Compound & Symmetry & System & Theory & N(E) within ~0.4 eV of EF [states/eV per atom] \\
\hline
Ti7VC4 & R3m, rhombohedral & Zr incorporated on the Ti sublattice (Zr_Ti) (site 2 of 3), 14.3% Zr doping & r²SCAN+SOC & 0.599 \\